{"compound": "VNi₆Al", "space_group": "P4/mmm", "method": "r2SCAN", "⟨V_Bader⟩(V) [Å3]": 8.9, "⟨V_Bader⟩(Ni) [Å3]": 12.1, "⟨V_Bader⟩(Al) [Å3]": 5.2}
{"compound": "PbHgNpCl₆", "space_group": "P3̄1c", "method": "r2SCAN+rVV10", "⟨V_Bader⟩(Pb) [Å3]": 25.0, "⟨V_Bader⟩(Hg) [Å3]": 43.3, "⟨V_Bader⟩(Np) [Å3]": 18.7, "⟨V_Bader⟩(Cl) [Å3]": 34.7}
{"compound": "K2TaWO6", "space_group": "Fm-3m", "method": "r2SCAN+U", "⟨V_Bader⟩(K) [Å3]": 15.2, "⟨V_Bader⟩(Ta) [Å3]": 9.3, "⟨V_Bader⟩(W) [Å3]": 9.3, "⟨V_Bader⟩(O) [Å3]": 12.6}
{"compound": "La₆RhPt₂", "space_group": "P2₁/c", "method": "r2SCAN", "⟨V_Bader⟩(La) [Å3]": 30.0, "⟨V_Bader⟩(Rh) [Å3]": 29.4, "⟨V_Bader⟩(Pt) [Å3]": 36.2}